DFT results

Task: estimate the DFT (r2SCAN) result for Mn₅CuGe₂ (space group Amm2) (-3% uniaxial strain parallel to [010]).
Answer: volume 14 Å³ per atom